Calculated properties

When LaPd8Bi2 in Immm is calculated with DFT-r2SCAN, the Bi quadrupolar coupling magnitude is 213 MHz and the maximum bismuth nuclear quadrupole resonance (NQR) frequency is 35.1 MHz.
We ran DFT-r2SCAN on Mg2IrGa3 in P6_3/mmc and found that its plasma frequency is 4.95 eV, its √⟨v_F²⟩ is 6.92 ×10⁵ m/s, its figure of merit ρ_0λ is 14.7 ×10⁻¹⁶ Ω m², its lowest plasma frequency ω_p is 4.53 eV, its maximum Drude plasma frequency is 5.69 eV and its resistivity × MFP along the best axis is 11.8 ×10⁻¹⁶ Ω m².
We ran DFT-r2SCAN on ScNiIn in Pmma and found that its formation energy per atom is -0.5 eV/atom.
We ran DFT-r2SCAN on CeRu2Al10 in Cmcm and found that its Ce 5d orbital occupancy per atom is 2.6, its Ce 5d-band center vs. E_F (occupied states) is -2.75 eV, its Ce 4f orbital occupancy per atom is 1.1, its Ce 4f-band center vs. E_F (occupied states) is -0.50 eV, its Ru 4d orbital occupancy per atom is 7.7 and its Ru 4d-band center vs. E_F (occupied states) is -2.76 eV.